Computed values

interstitial As at the Σ5 (001) twist grain boundary in diamond-cubic Si (charge 0, one solute atom per 1.48 nm²) was studied in r2SCAN (remark: not checked against measurements), where its segregation energy at the most stable site, relative to an interstitial site in bulk Si (negative = favorable segregation) equals -2.08 eV.